compound; symmetry; theory; result
Ta6VMo5; Immm; DFT (r2SCAN); N(E_F) with SOC 0.63 per eV per atom
Ti5Ir4In; P4/mmm; DFT (r2SCAN); N(E_F) with SOC 0.60 per eV per atom
ScIrPt2; P4/mmm; DFT (r2SCAN); "N(E_F) with SOC 0.61 per eV per atom; E_coh with spin-orbit coupling 6.08 eV/atom"
TaFeRu2; P4/mmm; DFT (r2SCAN); "N(E_F) with SOC 0.30 per eV per atom; E_coh with spin-orbit coupling 6.37 eV/atom"
Tl5Ca3Cl12; P-62m; r²SCAN+rVV10; N(E_F) with SOC 0.26 per eV per atom
Ba2Ag2SbAs; P-6m2; r²SCAN+rVV10; N(E_F) with SOC 0.001 per eV per atom
Nb2TeSe3; P3m1; r²SCAN+rVV10; N(E_F) with SOC 0.39 per eV per atom
NiGePoO; P4/nmm; r²SCAN+rVV10; N(E_F) with SOC 0.27 per eV per atom
WCo5Al4; P4/mmm; DFT (r2SCAN); "N(E_F) with SOC 0.25 per eV per atom; E_coh with spin-orbit coupling 4.91 eV/atom"
Ba2Au3Ga4Sn; P-4m2; DFT (r2SCAN); N(E_F) with SOC 0.46 per eV per atom
Mg2In12Sn5; C2/m; DFT (r2SCAN); N(E_F) with SOC 0.44 per eV per atom
Ta4Nb3Pt; P4/mmm; DFT (r2SCAN); "N(E_F) with SOC 0.63 per eV per atom; E_coh with spin-orbit coupling 7.04 eV/atom"
Rb2YOsO6; Fm-3m; DFT (r2SCAN); "N(E_F) with SOC 0.34 per eV per atom; E_coh with spin-orbit coupling 5.14 eV/atom"
Pt3AgZn6; P2_1/m; DFT (r2SCAN); N(E_F) with SOC 0.29 per eV per atom
Ba4Au2Zn; Cm; DFT (r2SCAN); N(E_F) with SOC 0.77 per eV per atom
Mg4Ir7P6; Im-3m; DFT (r2SCAN); "N(E_F) with SOC 0.25 per eV per atom; E_coh with spin-orbit coupling 4.92 eV/atom"
W3Rh5; Cmmm; DFT (r2SCAN); "N(E_F) with SOC 0.79 per eV per atom; E_coh with spin-orbit coupling 6.29 eV/atom"
SrAu3Si2; C2/m; DFT (r2SCAN); N(E_F) with SOC 0.36 per eV per atom
Ni2Pt6Au; C2/m; DFT (r2SCAN); N(E_F) with SOC 0.67 per eV per atom
La4NiSb; P2_1/m; DFT (r2SCAN); N(E_F) with SOC 0.77 per eV per atom
Y3IrPtIn3; P-6; DFT (r2SCAN); N(E_F) with SOC 0.53 per eV per atom
Sr3Ir3Si2; Pnma; DFT (r2SCAN); N(E_F) with SOC 0.44 per eV per atom
Cu8TeS5; F-43m; DFT (r2SCAN); N(E_F) with SOC 0.29 per eV per atom
NiRh3Pt4; C2/m; DFT (r2SCAN); "N(E_F) with SOC 1.29 per eV per atom; E_coh with spin-orbit coupling 5.14 eV/atom"